crystal	space group	functional	remark	result
hexagonal PtMn7 intermetallic	P-6m2	SevenNet-0 (machine-learned potential)	-	incompressibility 302 GPa
orthorhombic lithium tantalum selenide (LiTaSe3)	Pnma	r²SCAN	doubtful: it includes the strain energy of another functional's geometry	enthalpy of formation -0.85 eV atom⁻¹
orthorhombic C5H10CdN4O4S2	P212121	r²SCAN+D3(BJ)	-	longest C bond length in the first coordination shell 1.327 Å
VMnCoPt	Pmmm	DFT-LDA	-	enthalpy of formation -0.33 eV atom⁻¹